Calculated properties

Formula; Symmetry; Case; Functional; Remark; Result
Bi2GeO5; Cmc21; +3% biaxial strain in the (001) plane, other dimensions held; PBEsol; without LO-TO splitting; highest-frequency Γ mode without LO–TO splitting 798 1/cm
monoclinic In2PbGeI4Br2; Cm; -; r²SCAN; -; mean atomic volume 39.3 Å3/atom
hexagonal YSH; P6_3/mmc; cell parameters taken from CeSH; HSE06; -; calculated minimum direct energy gap 2.732 eV
Ta2VCo2Cu; C2/m; -; r²SCAN; -; "theoretical density 12.45 g cm⁻³; average nearest-neighbor distance ⟨dNN⟩ 2.500 angstrom; cell length a 8.106 angstrom; unit cell dimension b 4.879 angstrom; length of lattice vector c 4.857 angstrom; angle β between the conventional lattice vectors a and c 124.4 °"
orthorhombic PbO2; Pnnm; under 4.5 GPa pressure; PBEsol; -; frequency of the lowest Γ-point optical mode (negative values denote imaginary frequencies) 86.99 1/cm
tetragonal Pd4S; P-42_1c; uniaxial strain ε = +1.2% along [100]; PBEsol; -; frequency of the lowest Γ-point optical mode (negative values denote imaginary frequencies) 63.00 1/cm
tetragonal LaPd2As2; I4/mmm; -; r²SCAN; -; "theoretical density 8.502 g cm⁻³; average nearest-neighbor distance ⟨dNN⟩ 2.691 angstrom; cell length a 4.333 angstrom; length of lattice vector c 10.44 angstrom; average nearest-neighbor distance at the 16-coordinate La site 3.352 angstrom"
ZnHg3S4; R3m; -; PBEsol; -; "shear modulus (VRH average) 18.04 GPa; Young's modulus (Voigt–Reuss–Hill average) 49.40 GPa; C11 87.85 GPa; C12 47.40 GPa; C13 47.55 GPa; C33 108.8 GPa"
tetragonal Cs2NaLiSe2; P-4m2; -; GW (G₀W₀@r2SCAN); -; calculated minimum direct energy gap 4.253 eV
trigonal BaCa2SrNb2O9; P-3m1; -; PBEsol; -; formation enthalpy -2.90 eV per atom
rhombohedral SrMgIrGa; R3m; -; PBEsol; -; calculated energy band gap 0.00 eV
cubic CaTiF6; Fm-3m; -; r²SCAN; -; static relative permittivity 5.9
hexagonal CaScGa; P6_3/mmc; -; PBEsol; -; formation enthalpy -0.37 eV per atom
tetragonal PdCl4; I4_1md; -; PBEsol; -; mean atomic volume 21.8 Å3/atom
trigonal Lu2H2ClI3; P3m1; -; HSE06+D3; -; calculated minimum direct energy gap 4.264 eV
TlAlMo2O8; P-3m1; on the lattice of CsAlMo2O8; HSE06; -; "average nearest-neighbor distance ⟨dNN⟩ 1.888 angstrom; average nearest-neighbor distance at the 12-coordinate Tl site 3.369 angstrom"